Computed values

- 4H-SiC (space group P63mc), Zn on C's site, 4H polytype, hexagonal (h) C site, charge +1, 3 unpaired electrons, no free-carrier scattering, 1e20 defects/cm³, 300 K, relaxation-time approximation: r2SCAN + T-matrix and Boltzmann transport (remark: this method missed its lab check on dopants that give free carriers; the defect's scattering is probably a little low; leaves out scattering by the defect's spin or reorientation) vibrational frequency below which modes carry 50% of the phonon heat flux 2.6 THz, phonon MFP Λ at κ_cum/κL = 50% 1400 nm